When Y2Sc4AlGaN8 [Cmmm] is calculated with PBEsol (remark: doubtful: the cell and its end members may not have kept one structure), the energy of mixing from YSc2AlN4 and YSc2GaN4 in the I4/mmm structure is -3.027 meV/atom.